DFT results

r2SCAN on r2SCAN+rVV10 geometries predicts that a Cl atom (bonded to 3 Co of the surface; one of 2 alike) of reacted WCl6 (split into Cl4W (on Co) and 2 × Cl (on Co)) on adsorbate-free Co(0001) (adsorption density 1.19 nm⁻²) (remark: other products may be lower) has a Q_Bader of Cl (ground state) of -0.53 e, a Bader charge on core-ionised Cl, counting the hole's positive charge of -0.04 e and an adsorbate's uptake of Bader electrons in response to core ionisation (overstates the charge transfer) of 0.64.
r²SCAN predicts that Mg migration by the interstitial mechanism in Ta4N3 (I4/mmm) (vacancy-ordered rock-salt structure) has a Bader charge on Mg at the saddle point of 1.56 e, a magnetic moment of Mg at the transition state of 0 μ_B, a transition-state relaxation volume of 19.7 Å3, a closest Mg-N contact in the saddle-point configuration of 1.88 angstrom and a closest Mg-Ta contact in the saddle-point configuration of 2.33 angstrom.
r²SCAN gives F on O's site in amorphous In-Ga-Zn oxide (In:Ga:Zn = 5:1:6) (at an O site originally bonded to In at 1.99 Å, In at 2.19 Å, In at 2.20 Å, In at 2.24 Å) (remark: a learned potential made the glass; not checked against measurements; one site in one model) a Fermi level, counted upwards from the conduction band minimum, at which the ion takes two electrons and parts into a neutral O vacancy and a distant ion (charge +1) of 0.32 eV.
harmonic transition-state theory on r2SCAN+rVV10//rev-vdW-DF2 gives the elementary step Ir(CH2CHCH2)(CO)3* + * → Ir(CH2CHCH)(CO)3* + H* on Ir(111) (remark: the same calculation in rev-vdW-DF2 missed its lab check on barriers; the barrier may be far too high, as the path may not begin at the reactant's lowest pose; it probably has a faster way to split) a log10 of the reverse reaction rate per site in s⁻¹ at unit coverages and 300 °C of 7.4 and a log10 of the reactive sticking coefficient at 300 °C of 0.0.
RPBE//r2SCAN+rVV10 gives the reaction Zr(HCOO)3* + F* + HCOOH(g) → Zr(HCOO)4* + HF(g) at a top Zr atom (originally bonded to 6 F) on β-ZrF4 (-111) surface (in-plane supercell area: 1.80 nm2) (remark: not checked against measurements; a state may be metastable) a reaction energy of ligand uptake of 0.36 eV.
ωB97M-V//ωB97X-D3(BJ) predicts that the gas-phase dissociation As(NEtMe)2(OH)⁻ → As(NEtMe)2 + OH⁻ (remark: not checked against measurements; the ion is at best metastable) has a 0 K dissociation energy of 1.30 eV.
harmonic transition-state theory on RPBE//rev-vdW-DF2 predicts that I atom transfer from adsorbed AlI3 to the Al-terminated Ni2Al3(10-11) surface, leaving AlI2* (remark: it probably has a faster way to split) has a log10 of the forward rate coefficient in s⁻¹ at 200 °C of 10.1, a log10 of the forward rate coefficient in s⁻¹ at 300 °C of 10.6, a log10 of the forward rate coefficient in s⁻¹ at 400 °C of 10.9, a log10 of the reverse reaction rate per site in s⁻¹ at unit coverages and 300 °C of 8.2 and a log10 of the reactive sticking coefficient at 300 °C of 0.0.
HSE gives interstitial hydrogen near the interface between Si3N4 and Si(111) (interface 2, 4.1 Å deep in Si, 2 bonded Si neighbours when charged +1, 1 when charged -1) (remark: one site in one model; its depth differs with its charge; this method missed its lab check) an effective correlation energy U for defect charge q = 0 of 0.10 eV.